Q: What does transition-state theory on r2SCAN+rVV10 (no better than guessing on published processes) give for the initial uptake of (cyclopentadienyl)tris(dimethylamido)hafnium with no inhibitor on bare Cu(111) versus β-Si3N4(0001) with 6.0 Cl and 6.0 NH per nm² (precursor at 10 Pa) (remark: this method missed its lab check on sticking probabilities; first steps on ideal surfaces, not a film's selectivity; the limits are for a further step that takes 1 s or no time; this approach missed its lab check on selectivity; uptake on Cu(111) may be too high; uptake on chlorinated Si3N4 may be too high)?
A: The lower limit of log10 of the uptake rate on Cu(111) over that on chlorinated Si3N4 (150 °C) is 36.9, the lower limit of log10 of the uptake rate on Cu(111) over that on chlorinated Si3N4 (250 °C) is 31.7, the lower limit of log10 of the uptake rate on Cu(111) over that on chlorinated Si3N4 (350 °C) is 27.6, the upper limit of log10 of the uptake rate on Cu(111) over that on chlorinated Si3N4 (150 °C) is 44.3, the upper limit of log10 of the uptake rate on Cu(111) over that on chlorinated Si3N4 (250 °C) is 37.6 and the upper limit of log10 of the uptake rate on Cu(111) over that on chlorinated Si3N4 (350 °C) is 32.6.